We ran RPBE on Cl diffusion along the coincidence interface of Cu(111) with C-terminated 3C-SiC(-1-1-1) (13:9 heterointerface supercell, azimuthal angle 13.9°, misfit strain of -1.4% and -1.4% accommodated in SiC) (remark: the same calculation in r2SCAN missed its lab check; an idealized interface) and found that its energy of substitutional Cl relative to the lowest-energy Cl configuration there is 0.25 eV and its ΔE(Cl_Cu–V_Cu) vs. the lowest-energy Cl configuration there is 0.00 eV.

We ran DFT-PBEsol on Cl diffusion along the coincidence interface of W(001) with TiN(001) (8:9 heterointerface supercell, azimuthal angle 45°, misfit strain of -0.2% and -0.2% accommodated in TiN) (remark: the same calculation in r2SCAN missed its lab check; an idealized interface) and found that its energy of substitutional Cl relative to the lowest-energy Cl configuration there is 0.20 eV, its ΔE(Cl_W–V_W) vs. the lowest-energy Cl configuration there is 0.54 eV and its ΔE of the Cl interstitial or interstitialcy vs. the most stable Cl configuration there is 0.00 eV.